DFT-PBEsol gives Ge3Sn5 (Cm, No. 8) a ρ of 5.599 g/cm3, a mean nearest-neighbour (NN) spacing of 2.606 Å, a cell length a of 14.58 Å, a lattice parameter b of 4.394 Å, a c-axis lattice parameter of 7.623 Å and a ∠(a, c) of the conventional cell of 99.82 deg.

DFT-PBEsol predicts that ZrHfSiGeO8 (I-4m2, No. 119) has an electron effective mass m* of 0.70 m₀.

MACE-MPA-0 (machine-learned potential) predicts that SnO (tin(II) oxide) (Pmn2_1, No. 31) (remark: doubtful: it includes the strain energy of another functional's geometry) has a ΔHf of -1.32 eV per atom. Measurements on SnO (P4/nmm) find a formation enthalpy of -68.4 kcal/mol (single crystal, 298 K).

DFT-PBE predicts that neutral C_i in ZnPd2La (P6_3/mmc, No. 194) (32 atoms/cell) has a near-Fermi-level density of states (DOS, window half-width ≈ 0.4 eV) of 0.439 states/eV per atom.

DFT-PBEsol predicts that a (010)-oriented surface of TiHfC2 (Pmmn, No. 59) (6.8 Å thick film) has a WF of 4.07 eV.

DFT-PBEsol predicts that neutral V_N (next to 1 Nb and 5 Zr) in NbZr3N4 (Cmmm, No. 65) (32-atom cell, chemical potentials of the pure elements) has a defect formation enthalpy ΔHf of 3.09 eV.

DFT-PBEsol gives Ni_Ga (site 3 of 3) in Ga5InN6 (R3, No. 146) (1-in-10 replacement) a cell length a of 5.602 Å, a c-axis lattice parameter of 15.81 Å, an average bond length at the dopant site (4 nearest neighbors) of 1.934 Å and a per-atom volume change ΔV/V0 of -0.375 %.

DFT-PBEsol predicts that B_Si in SiO2 (silicon(IV) oxide) (Fddd, No. 70) (1-in-12 replacement) has a total magnetic moment per cell of 1 μ_B and a highest spin moment of any atom of 0.174 μ_B.

DFT-PBEsol predicts that neutral V_Sr in Zn2SrSb2 (P-3m1, No. 164) (30 atoms/cell) has a near-Fermi-level density of states (DOS, window half-width ≈ 0.4 eV) of 0.222 states/eV per atom.

optB86b-vdW gives a (001)-oriented surface of CaC2-type barium dioxide (10.1 Å thick film) an E_vac − E_CBM of 2.10 eV.

rVV10 predicts that H4FeMnO4 (P2/m) (remark: not the ground state) has a mean layer spacing of 4.583 Å.

DFT-PBEsol predicts that the (100) surface of InAl2P2As (Imm2) (4.0 Å film) has an E_surf of 0.67 J m⁻².

DFT-PBEsol predicts that PdPtGeSi (P2_1/m, No. 11) has a near-Fermi-level density of states (DOS, window half-width ≈ 0.2 eV) of 0.255 states/eV per atom.

DFT-PBEsol predicts that a (11-20)-oriented surface of TaP (tantalum monophosphide) (P-6m2, No. 187) (6.6 Å thick film) has a WF of 4.24 eV.

DFT-PBE gives neutral V_Si in hexagonal pentatantalum trisilicide (supercell size: 32 atoms, chemical potential limit: Ta-rich) a defect formation enthalpy ΔHf of 2.10 eV.

RPBE gives a (100)-oriented surface of NiFeB2 (Pmn2_1, No. 31) (9.2 Å thick film) (remark: doubtful) a WF of 4.80 eV.

PBE+D4 predicts that a (110)-oriented surface of alpha-HAlO2 (4.1 Å thick film) has an E_vac − E_CBM of 2.60 eV.

DFT (LDA) predicts that a (10-10)-oriented surface of TiO (titanium(II) oxide) (P-62m, No. 189) (11.4 Å thick film) has a mean nearest-neighbour (NN) spacing of 1.987 Å, a z_max − z_min of the slab's atomic positions of 9.580 Å and a shortest interatomic contact of 1.947 Å.

DFT-PBEsol gives a (100)-oriented surface of Sn2Cu2La (P4/nmm, No. 129) (6.7 Å thick film) a WF of 4.02 eV.

PBE+D3(BJ) gives a 2D sheet of HfSeTe (P3m1, No. 156) (3-layer slab) (remark: doubtful) a WF of 4.84 eV.

vdW-DF-cx gives a (110)-oriented surface of NiCo2Fe (P4/mmm, No. 123) (5.2 Å thick film) a WF of 4.89 eV.

DFT-PBE predicts that a (100)-oriented surface of PtBi2 (platinum dibismuthide) (I4/mmm, No. 139) (8.5 Å thick film) has an E_surf of 0.53 J m⁻².

DFT-PBE gives Al3In3P2Sb4 (P3m1, No. 156) a cell length a of 4.381 Å and a c-axis lattice parameter of 21.56 Å.

DFT-PBEsol gives a (100)-oriented surface of Al3As2Sb (Imm2, No. 44) (8.3 Å thick film) a mean nearest-neighbour (NN) spacing of 2.479 Å, a z_max − z_min of the slab's atomic positions of 7.025 Å and a shortest interatomic contact of 2.433 Å.